First-principles data

We ran RPBE on interstitial B in Co [Fm-3m] (ferromagnetic, most stable site, B next to 6 Co) and found that its d_min(B-Co) is 1.93 Å and its B offset from the nearest ideal Co position is 1.78 Å.